compound, space group, case, theory, remark, result
TiTaMnIr, F-43m, -, rMS-RPBEl, doubtful, max. atomic spin moment ms 0.000 μ_B
WMoS2Se2, -, "N-for-S substitution (next to 2 Mo and 1 W) in a sheet, 1 in 12", HSE12s, doubtful, EA 4.81 eV
FeCo5Al6, Cmmm, "(010)-oriented surface, 18.0 Å film", HSE, -, DOS within ~0.2 eV of EF 0.203 states/eV per atom
Heusler MnRh2Al, -, -, r²SCAN, -, volume 13.6 Å³/atom
auricupride (AuCu3), -, "Sn-for-Au substitution, 1 in 8", r²SCAN, -, DOS within ~0.4 eV of EF 0.280 states/eV per atom
1T-niobium(IV) telluride, -, "Sn-for-Te substitution, 12.5% Sn", r2SCAN+D3(BJ), -, cell length a 3.667 Å; lattice parameter c 6.597 Å; mean dopant–neighbour distance over the 3 closest atoms 2.889 Å; atomic volume change ΔΩ/Ω0 -4.936 %
BaMn2Al9, P6/mmm, -, r²SCAN, doubtful, bulk modulus B 71 GPa
ScPdCu, Cmcm, "(100)-oriented surface, 6.4 Å film", GGA-PBEsol, -, electron work function 4.18 eV
TiVAs, P4/nmm, "(100) surface, 8.9 Å film", PBEsol+DMFT, -, max. long-lived d moment (PM state) 0.717 μ_B; maximum instantaneous local moment of a d shell 2.095 μ_B; quasi-particle mass in units of the bare band mass 1.373
PbTi3O7, P21/m, "V substituting for Ti (site 3 of 3), 1 in 12", r²SCAN, -, energy of substitution 2.14 eV
URuB4, Cmmm, "(010)-oriented surface, 14.0 Å film", r2SCAN+SOC, doubtful: it includes the strain energy of another functional's geometry, specific surface energy 2.90 J m-2
Mg2Cd3Se2Te3, Imm2, "(100)-oriented surface, 4.5 Å film", DFT-LDA, -, calculated Eg^dir 2.087 eV
FeVO4, Pnc2, -, PBEsol+DMFT, not the ground state, max. long-lived d moment (PM state) 4.611 μ_B; maximum instantaneous local moment of a d shell 4.652 μ_B
Cu3P, P63cm, "S substituting for P, 1 in 6", r²SCAN, doubtful: this method may have relaxed the cell to another structure than the given one, energy of substitution 0.58 eV
InAl3P4, Pm, "Zn substituting for Al (site 2 of 3), 1 in 12", rev-vdW-DF2, doubtful: it includes the strain energy of another functional's geometry, energy of substitution 1.61 eV
SrMnGe, P4/nmm, "(100)-oriented surface, 4.0 Å film", GGA-PBEsol, -, DOS within ~0.2 eV of EF 0.804 states/eV per atom; spin polarization near the Fermi level -25.50 %; max. atomic spin moment ms 2.773 μ_B
Mg14InGa, P4/mmm, "Al-for-Ga substitution, 1 in 4", r²SCAN, -, cell length a 6.286 Å; lattice parameter c 8.902 Å; mean dopant–neighbour distance over the 12 closest atoms 3.099 Å; atomic volume change ΔΩ/Ω0 0.159 %
Ag4Al, I4/m, -, GGA-PBEsol, -, bulk modulus B 118 GPa
double perovskite Cs2NaFeCl6, Fm-3m, "neutral Cs interstitial, 30-atom cell, from the pure elements", GGA-PBEsol, -, E_f -0.64 eV
Hf3TiSe8, R-3m, "neutral Se interstitial, 24-atom cell, from the pure elements", SOGGA, doubtful: it includes the strain energy of another functional's geometry, E_f 0.91 eV
BaSr2Ca3, P4/mmm, "(110)-oriented surface, 9.7 Å film", HSE, doubtful: it includes the strain energy of another functional's geometry, specific surface energy 0.38 J m-2
SrAg3Ga, I4mm, -, r²SCAN, -, cell length a 4.775 Å; lattice parameter c 9.950 Å; density 7.041 g/cm^3; average nearest-neighbor distance 2.733 Å; smallest interatomic separation 2.543 Å
AgZnGaS3, Cm, "(010) surface, 7.6 Å film", HSE, -, ionization potential (IP) 6.65 eV
V8N, P4_2/mnm, "(100)-oriented surface, 12.9 Å film", r²SCAN, -, electron work function 4.77 eV